Calculated properties

1. Ti4C3 (C2/m), dilute Sr solute: DFT (r2SCAN) enthalpy of solution of Sr 4.79 eV, solution energy of Sr referenced to its chemical potential at saturation 4.79 eV, Sr impurity relaxation volume Ω<sub>rel</sub> 11.9 Å³
2. Ti<sub>2</sub>HfC<sub>3</sub> (Immm), dilute Sr solute: DFT (r2SCAN) enthalpy of solution of Sr 5.61 eV, solution energy of Sr referenced to its chemical potential at saturation 5.90 eV, Sr impurity relaxation volume Ω<sub>rel</sub> 9.8 Å³